defect zinc blende Si3P4 by DFT (r2SCAN) => cell volume per atom 18.7 Å³/atom
Nb4GaC2 (R-3m), uniaxially strained by -2% along [11-20] by DFT (r2SCAN) => cell volume per atom 14.2 Å³/atom
Fe2Pt6CuAg (Cm) by DFT (r2SCAN) => cell volume per atom 14.7 Å³/atom
C8H12S4 (P-1), at 1.5 GPa by PET-OMat-S+D3(BJ) (machine-learned potential) => cell volume per atom 9.8 Å³/atom
Ti2PtNiCu2Al2 (P-4m2) by DFT (PBEsol) => cell volume per atom 13.4 Å³/atom
Sn6Ge5Si5 (P3m1), +2% biaxial strain in the (0001) plane by SOGGA => cell volume per atom 26.5 Å³/atom
LaCdPTe (R-3m) by DFT (PBEsol) => cell volume per atom 29.1 Å³/atom
Mn2CoSn (F-43m) by DFT (r2SCAN) => cell volume per atom 14.9 Å³/atom
TaMoRuCo5 (Pmm2) by DFT (PBEsol) => cell volume per atom 11.9 Å³/atom
BaZrSn2O7 (C2) by hybrid DFT (HSE06) => cell volume per atom 16.4 Å³/atom
Hf3SnO8 (Cmmm) by DFT (r2SCAN) => cell volume per atom 10.8 Å³/atom
Sr2Si3O8 (C2/m) by DFT (r2SCAN) => cell volume per atom 11.3 Å³/atom